Calculated properties

SrCaU2O8 (C2/m, No. 12) was studied in r2SCAN meta-GGA, where its cell volume per atom equals 13.2 Å^3/atom.
AgCu6O8 (Fm-3m) was studied in r2SCAN meta-GGA, where its ρ_calc equals 5.38 g/cm^3, its decomposition energy ΔEd (compound minus competing phases) equals 86 meV atom⁻¹, its E_coh per atom equals 3.83 eV/atom and its electronic density of states at the Fermi level N(EF) equals 0.48 per eV per atom.
Cs2SrF4(0 1 0) surface (Pbam, No. 55) was studied in r2SCAN meta-GGA, where its surface energy σ equals 0.31 J m⁻².
Within r2SCAN meta-GGA, Ca2Cu2Ga(2 1 1) surface (Immm, No. 71) is found to have a work function Φ of 3.22 eV.
Within r2SCAN meta-GGA, BiInO4 (P2/c, No. 13) is found to have a magnetic moment of 0.00 Bohr magnetons per atom.
The (10-17) surface of CdAlO2 (R-3m) was studied in r2SCAN+U, where its surface energy σ equals 0.49 J m⁻².
Within r2SCAN, with faces that a learned potential relaxed and DFT didn't, Sm2NiSiI (P-6m2) is found to have an energy of formation of a 5 nm nanocrystal based on surface slabs optimised with an ML potential instead of DFT of -0.884 eV/atom.
Within HSE06 hybrid DFT, BaLaScZrO6 (R3, No. 146) is found to have a calculated band gap Eg of 5.67 eV.
CuNbF8 (P-1, No. 2) was studied in r2SCAN+rVV10, where its formation energy equals -2.68 eV/atom.
K3Sr16Sm5SbAsS22 (Cm, No. 8) was studied in HSE06 hybrid DFT (remark: 4f levels left out), where its calculated band gap with SOC equals 1.87 eV.
Within r2SCAN+rVV10, Nb5Se8 (P63/mmc) is found to have a shear modulus G of 55 GPa and a Young's modulus E of 136 GPa.
Cu11Cd6Sn5RuSiTe18Se6 (P1, No. 1) was studied in r2SCAN+rVV10, where its cell volume per atom equals 28.1 Å^3/atom.